Computed values

DFT (PBEsol) run on tetragonal ordered Ag2S0.5Se0.5 (space group P4mm), Zn incorporated on the Ag sublattice (Zn(Ag)), 1 of 16 replaced finished: substitution energy E_sub = 0.43 eV